r²SCAN, against HSE06's band edges predicts that In on Si's site in Zn2SnSiP4 (I-4) has a defect's acceptor level, above the valence-band top of 0.17 eV and a defect's deepest level, from the nearer band edge of 0.17 eV.
r²SCAN, against HSE06's band edges gives Al incorporated on the Ge sublattice (AlGe) in K2NiF4-type Ca2GeO4 a defect's acceptor level, above the valence-band top of 1.13 eV and a defect's deepest level, from the nearer band edge of 1.13 eV.
r²SCAN, against HSE06's band edges predicts that Zn incorporated on the Al sublattice (ZnAl) in dmitryivanovite (CaAl2O4) has a defect's acceptor level, above the valence-band top of 2.16 eV, a defect's deepest level, from the nearer band edge of 2.16 eV, a peak of the defect's emission of 2.49 eV and a defect's classical barrier to capture of 0.96 eV.
r²SCAN+rVV10, against HSE06's band edges gives Na incorporated on the Mg sublattice (NaMg) in triclinic MgC20N2F28 (P-1) a defect's acceptor level, above the valence-band top of 1.76 eV, a defect's deepest level, from the nearer band edge of 1.76 eV, a peak of the defect's emission of 2.94 eV and a defect's classical barrier to capture of 6.02 eV.
r²SCAN, against HSE06's band edges predicts that Lu incorporated on the Hf sublattice (LuHf) in tetragonal Sr2HfO4 (P4_2/ncm) has a defect's acceptor level, above the valence-band top of 1.49 eV, a defect's deepest level, from the nearer band edge of 1.49 eV, a peak of the defect's emission of 3.11 eV and a defect's classical barrier to capture of 2.97 eV.
r²SCAN, against HSE06's band edges gives P incorporated on the Se sublattice (PSe) in orthorhombic CdBe2Se3 (Fdd2) a defect's acceptor level, above the valence-band top of 0.91 eV and a defect's deepest level, from the nearer band edge of 0.91 eV.
r²SCAN, against HSE06's band edges predicts that Al incorporated on the Si sublattice (AlSi) in monoclinic Cu2SiS3 (Cc) has a defect's acceptor level, above the valence-band top of 0.14 eV and a defect's deepest level, from the nearer band edge of 0.14 eV.
a hydrogen-like model (on r²SCAN's band mass) gives N incorporated on the Se sublattice (NSe) in wurtzite ZnSe (P6_3mc) (remark: a hydrogen-like estimate) a defect's acceptor level, above the valence-band top of 0.11 eV and a defect's deepest level, from the nearer band edge of 0.11 eV.
r²SCAN, against HSE06's band edges gives a Sb interstitial defect (Sb_i) in monoclinic ScGa7N8 (Cm) a defect's acceptor level, above the valence-band top of 2.78 eV.
a hydrogen-like model (on r²SCAN's band mass) predicts that Sn incorporated on the Bi sublattice (SnBi) in tetragonal Ga2BiP (I-42d) (remark: a hydrogen-like estimate) has a defect's acceptor level, above the valence-band top of 0.01 eV and a defect's deepest level, from the nearer band edge of 0.01 eV.
a hydrogen-like model (on r²SCAN's band mass) gives Ga on Pt's site in PtN2 (Pa-3) (remark: a hydrogen-like estimate) a defect's acceptor level, above the valence-band top of 0.01 eV and a defect's deepest level, from the nearer band edge of 0.01 eV.
r²SCAN, against HSE06's band edges predicts that an O interstitial defect (O_i) in tetragonal Cd2GeSiP4 (I-4) has a defect's acceptor level, above the valence-band top of 2.04 eV and a defect's deepest level, from the nearer band edge of 0.05 eV.
r²SCAN, against HSE06's band edges gives Mg incorporated on the In sublattice (MgIn) in calcite-type InBO3 (R-3c) a defect's acceptor level, above the valence-band top of 1.21 eV and a defect's deepest level, from the nearer band edge of 1.21 eV.
r²SCAN, against HSE06's band edges predicts that Cs incorporated on the Sr sublattice (CsSr) in orthorhombic SrO3 (Aea2) has a defect's acceptor level, above the valence-band top of 1.53 eV and a defect's deepest level, from the nearer band edge of 1.53 eV.
r²SCAN, against HSE06's band edges gives Ag on Mg's site in rock-salt MgSe (Fm-3m) a defect's acceptor level, above the valence-band top of 0.89 eV and a defect's deepest level, from the nearer band edge of 0.89 eV.
r²SCAN, against HSE06's band edges gives a Cl interstitial defect (Cl_i) in orthorhombic Ca5Ga6O14 (Cmc2_1) a defect's acceptor level, above the valence-band top of 2.06 eV and a defect's deepest level, from the nearer band edge of 2.06 eV.
r²SCAN+rVV10, against HSE06's band edges gives Au incorporated on the Mg sublattice (AuMg) in trigonal MgZn4Te5 (P3m1) a defect's acceptor level, above the valence-band top of 0.76 eV and a defect's deepest level, from the nearer band edge of 0.76 eV.
r²SCAN, against HSE06's band edges predicts that P on Se's site in Bi2(SeO3)2(SeO4) (C2/c) has a defect's acceptor level, above the valence-band top of 1.16 eV and a defect's deepest level, from the nearer band edge of 1.16 eV.
r²SCAN+rVV10, against HSE06's band edges predicts that Ni on In's site in Ag2In2Se3S (C2) has a defect's acceptor level, above the valence-band top of 0.68 eV and a defect's deepest level, from the nearer band edge of 0.49 eV.
r²SCAN, against HSE06's band edges predicts that Mn incorporated on the Si sublattice (MnSi) in cubic perovskite SrSiO3 has a defect's acceptor level, above the valence-band top of 2.29 eV and a defect's deepest level, from the nearer band edge of 2.29 eV.
a hydrogen-like model (on r²SCAN+rVV10's band mass) gives Nb incorporated on the W sublattice (NbW) in 2H-WSe2 (P6_3/mmc) (remark: a hydrogen-like estimate) a defect's acceptor level, above the valence-band top of 0.09 eV and a defect's deepest level, from the nearer band edge of 0.09 eV.
a hydrogen-like model (on r²SCAN's band mass) gives Li on Cd's site in CdZnSi2P4 (I-4) (remark: a hydrogen-like estimate) a defect's acceptor level, above the valence-band top of 0.04 eV and a defect's deepest level, from the nearer band edge of 0.04 eV.
r²SCAN, against HSE06's band edges predicts that Na incorporated on the Mg sublattice (NaMg) in cubic MgO (Fm-3m) has a defect's acceptor level, above the valence-band top of 1.17 eV and a defect's deepest level, from the nearer band edge of 1.17 eV.
r²SCAN, against HSE06's band edges gives Ba incorporated on the Y sublattice (BaY) in trigonal YF3 (P-3c1) a defect's acceptor level, above the valence-band top of 2.09 eV and a defect's deepest level, from the nearer band edge of 2.09 eV.
r²SCAN+rVV10, against HSE06's band edges predicts that an O interstitial defect (O_i) in rhombohedral MgHgSeS (R3m) has a defect's acceptor level, above the valence-band top of 0.85 eV and a defect's deepest level, from the nearer band edge of 0.39 eV.
r²SCAN, against HSE06's band edges predicts that Al incorporated on the Ge sublattice (AlGe) in alpha-Ge3N4 has a defect's acceptor level, above the valence-band top of 0.92 eV and a defect's deepest level, from the nearer band edge of 0.92 eV.
r²SCAN, against HSE06's band edges gives La incorporated on the Zr sublattice (LaZr) in orthorhombic ZrO2 (Pca2_1) a defect's acceptor level, above the valence-band top of 0.87 eV, a defect's deepest level, from the nearer band edge of 0.87 eV, a peak of the defect's emission of 3.39 eV and a defect's classical barrier to capture of 2.35 eV.
r²SCAN+rVV10, against HSE06's band edges gives Co incorporated on the Te sublattice (CoTe) in monoclinic TaTeCl9 (C2/c) a defect's acceptor level, above the valence-band top of 1.60 eV and a defect's deepest level, from the nearer band edge of 1.60 eV.
r²SCAN+rVV10, against HSE06's band edges gives As incorporated on the Se sublattice (AsSe) in orthorhombic RbErZnSe3 (Cmcm) (remark: 4f levels left out) a defect's acceptor level, above the valence-band top of 0.86 eV and a defect's deepest level, from the nearer band edge of 0.86 eV.
a hydrogen-like model (on r²SCAN's band mass) gives C incorporated on the As sublattice (CAs) in tetragonal BeZnSi2As4 (I-4) (remark: a hydrogen-like estimate) a defect's acceptor level, above the valence-band top of 0.05 eV and a defect's deepest level, from the nearer band edge of 0.05 eV.
r²SCAN, against HSE06's band edges gives Cr incorporated on the Ge sublattice (CrGe) in orthorhombic Ag2GeS3 (Cmc2_1) a defect's acceptor level, above the valence-band top of 1.29 eV, a defect's deepest level, from the nearer band edge of 0.35 eV and a peak of the defect's emission of 1.01 eV.
r²SCAN, against HSE06's band edges predicts that Ti on Sn's site in Sn2GeSi (I-42d) has a defect's acceptor level, above the valence-band top of 0.46 eV and a defect's deepest level, from the nearer band edge of 0.13 eV.